Calculated properties

GGA-PBEsol gives In5Al2PAs6 (space group Imm2) (-0.5% biaxial strain in the (001) plane) (remark: doubtful: the gap is so narrow that the bands may be inverted) an electron effective mass m* of 0.02 m_0.